Calculated properties

Calculations on N(CH₃)₂(ads) on Mo(321) (1.11 nm² cell) with rev-vdW-DF2 yield a work function (3.6 per nm²) of 3.26 eV, a mean Bader charge per adsorbate (3.6 per nm²) of -0.52 e, a work function (4.5 per nm²) of 3.07 eV, a mean Bader charge per adsorbate (4.5 per nm²) of -0.52 e, a work function (5.4 per nm²) of 3.00 eV and a mean Bader charge per adsorbate (5.4 per nm²) of -0.54 e. With RPBE on rescaled r2SCAN geometries, we obtain for a suspended (100)-oriented film, 0.76 nm in thickness, of rhodium metal in #225 (4 atomic layers, with 6.9 H atoms/nm² adsorbed in an ordered layer on the top face) (remark: this method missed its lab check on elements' work functions) a work function (mean of the top and bottom faces) of 5.10 eV. With r2SCAN+rVV10, we obtain for Co on Au(111) in pseudomorphic registry (3 monolayers) a work function of 4.13 eV, a shortest distance from the first layer to substrate Au of 2.67 Å, a Bader charge per atom of the first layer of 0.25 e, a magnitude of the top layer's Hirshfeld spin moment per atom of 2.08 μB and a top layer's d-band centre relative to the Fermi level of -1.84 eV. Calculations on a free-standing 1.68 nm diameter [100] nanowire of Ir in Fm-3m (60 atoms per repeat) with PBEsol on rescaled r2SCAN geometries (remark: this method missed its lab check on elements' work functions) yield a work function of 5.30 eV. With rev-vdW-DF2//r2SCAN+rVV10, we obtain for O-adsorbed Cu(110) (θ = 16.7 O/nm², initially adsorbate-free surface) (0.72 nm² cell) (remark: a rebuilt layer, which a real surface needn't reach; r2SCAN+rVV10 missed its lab check on level shifts; r2SCAN+rVV10's magnetism here may be an artefact) a work function of 5.43 eV and a change in work function from the unmodified surface of 0.70 eV. Calculations on pseudomorphic Re on Hf(0001) (3 monolayers) with r2SCAN+rVV10 (remark: the slab's magnetism may be an artefact) yield a work function of 4.77 eV, a shortest distance from the first layer to substrate Hf of 2.79 Å, a magnitude of the top layer's Hirshfeld spin moment per atom of 0.00 μB and a top layer's d-band centre relative to the Fermi level of -0.94 eV. With RPBE//r2SCAN+rVV10, we obtain for TaN(100) slab (cubic polymorph), initially bare, with Cl surface coverage of 2.6 atoms per square nanometre (0.77 nm² cell) (remark: the starting surface has a lower form) a work function of 4.74 eV and a change in work function from the unmodified surface of 1.80 eV. With r2SCAN+rVV10, we obtain for pseudomorphic Al on single-layer MoS₂ (1 monolayer) a work function of 3.72 eV, a shortest distance from the first layer to substrate S of 2.50 Å, a Bader charge per atom of the first layer of 0.35 e and a magnitude of the top layer's Hirshfeld spin moment per atom of 0.00 μB. Calculations on initially bare Al(110), after adsorbing 1.1 S per nm² (0.90 nm² cell) with rev-vdW-DF2//r2SCAN+rVV10 (remark: r2SCAN+rVV10 missed its lab check on level shifts) yield a work function of 4.60 eV and a change in work function from the unmodified surface of 0.34 eV. With r2SCAN+rVV10, we obtain for an epitaxial Pd film lattice-matched in plane to the bare TaC(100) substrate (1 monolayer) a work function of 4.24 eV, a shortest distance from the first layer to substrate C of 1.99 Å, a Bader charge per atom of the first layer of -0.20 e, a magnitude of the top layer's Hirshfeld spin moment per atom of 0.00 μB and a top layer's d-band centre relative to the Fermi level of -2.23 eV. With rev-vdW-DF2, we obtain for an adlayer of CHC on Si-terminated NbSi2(10-12) (1.53 nm² cell) (remark: the surface itself rearranges; at best metastable in rev-vdW-DF2; lies above a mixture of thinner and denser layers in rev-vdW-DF2) a work function (11.7 per nm²) of 3.70 eV and a mean Bader charge per adsorbate (11.7 per nm²) of -1.74 e. Calculations on a suspended (101̄0)-oriented film, 1.17 nm in thickness, of ruthenium metal in #194 (10 atomic layers, both faces Ru-terminated and cut 0.78 Å above the next layer, with 8.7 O atoms/nm² adsorbed in an ordered layer on the top face) with RPBE on rescaled r2SCAN geometries (remark: this method missed its lab check on elements' work functions) yield a work function (mean of the top and bottom faces) of 5.10 eV.